First-principles data

formula & space group & case & theory & metastable (+1/0) thermodynamic transition level above the valence band edge [eV] & metastable acceptor ionization energy (0/−1) [eV] \\
\hline
HfO2 & Pca21 & Si on Hf's site next to interstitial H & r2SCAN & 4.01 & 1.67 \\